Calculated properties

## wurtzite AlN in P63mc, Hf on Al's site next to a vacancy of N, charge 0, spin 1, about Cs symmetry, nucleus: Al with 3 N at 1.90 to 1.92 Å, 2.92 Å from the atom with the most spin, mean of 2 alike
HSE06 results
²⁷Al quadrupolar coupling constant: 3.99 MHz
nuclear quadrupole coupling asymmetry η: 0.86
spin-up minus spin-down electron count in the atom's Voronoi cell: 0.226 electrons
integrated s spin density inside the atomic PAW sphere: 0.022 electrons
atomic p spin population ρp (PAW sphere): 0.040 electrons
atomic d spin population ρd (PAW sphere): 0.011 electrons